We ran rSCAN on a (11-20)-oriented surface of CdZnSe2 (cadmium zinc selenide) [R3m] (6.3 Å slab) (remark: doubtful: it includes the strain energy of another functional's geometry) and found that its surface energy is 0.38 J/m2.
We ran DFT-PBEsol on a (001)-oriented surface of rutile-type NiF2 (7.7 Å slab) (remark: doubtful) and found that its surface energy is 0.87 J/m2.
When a (11-20)-oriented surface of Zn2SeTe [R3m] (8.3 Å slab) is calculated with PBE+D3 (remark: doubtful: it includes the strain energy of another functional's geometry), the surface energy is 0.49 J/m2.
When a (101)-oriented surface of collapsed tetragonal Fe2CaAs2 [I4/mmm] (3.7 Å slab) is calculated with DFT-PBE (remark: doubtful: it includes the strain energy of another functional's geometry), the surface energy is 1.37 J/m2.
We ran BLYP on the (100) surface of InGa2P2As [Imm2] (8.1 Å film) (remark: doubtful: it includes the strain energy of another functional's geometry) and found that its surface energy is 0.46 J/m2.
When a (010)-oriented surface of HfZrO4 (hafnium zirconium oxide) [P21/m] (7.1 Å slab) is calculated with DFT-r2SCAN (remark: doubtful: it includes the strain energy of another functional's geometry), the surface energy is 1.25 J/m2.
When a (110)-oriented surface of L10 AuPd (8.0 Å slab) is calculated with DFT-PBE (remark: doubtful: it includes the strain energy of another functional's geometry), the surface energy is 1.25 J/m2.
When the (111) surface of Ag3Zn [Pm-3m] (6.9 Å film) is calculated with vdW-DF, the surface energy is 0.82 J/m2.
We ran DFT-PBEsol on a (11-20)-oriented surface of TlBiSe2 (thallium bismuth selenide) [R-3m] (4.3 Å slab) (remark: doubtful: it includes the strain energy of another functional's geometry) and found that its surface energy is 0.27 J/m2.
We ran DFT-r2SCAN on a (11-20)-oriented surface of Al2AsSb [P3m1] (10.4 Å slab) and found that its surface energy is 0.59 J/m2.
We ran PET-OMat-S (machine-learned potential) on a (110)-oriented surface of rock-salt SrTe [Fm-3m] (4.7 Å slab) and found that its surface energy is 0.45 J/m2.
When the (110) surface of fcc Ca [Fm-3m] (5.9 Å film) is calculated with PBE+D3(BJ), the surface energy is 0.66 J/m2.
We ran SevenNet-l3i5 (machine-learned potential) on a (100)-oriented surface of Pt-Cd-Pb compound PtCdPb [P4/nmm] (11.8 Å slab) and found that its surface energy is 0.46 J/m2.
We ran MEAM (force field) on a (110)-oriented surface of L10 PtCo [P4/mmm] (9.4 Å slab) and found that its surface energy is 2.38 J/m2.
We ran DFT-PBE on a (11-20)-oriented surface of Li2NbBiO6 (lithium niobium bismuth oxide) [R-3] (7.8 Å slab) (remark: doubtful: it includes the strain energy of another functional's geometry) and found that its surface energy is 0.97 J/m2.
We ran DFT-PBE on a (010)-oriented surface of Ti-Mo compound TiMo2 [Fmmm] (6.9 Å slab) and found that its surface energy is 2.50 J/m2.